We ran DFT (PBEsol) on the band of the O-H stretch of OH bonded to Si (one mode per cell) at the reacting site before the step O-SiMe3* + SiH2Cl2 → O-SiH2Cl* + SiMe3Cl (earlier: SiMe3(NMe2) binds at O-H and loses NMe2 as HNMe2) on (101)-oriented alpha-cristobalite SiO<sub>2</sub> with 4.9 Q3 Si-OH surface sites per nm² (1.6 nm² surface cell) and found that its d<sub>avg</sub> of the bonds involved in the stretching mode is 0.975 angstrom.